1. ordered Hg0.25Cd0.75Se (space group P63mc): HSE06 hybrid DFT calculated minimum direct energy gap 1.12 eV
2. AlCrV2O8 (space group C2/m): r2SCAN+U, with HSE06's ε∞ static relative permittivity 10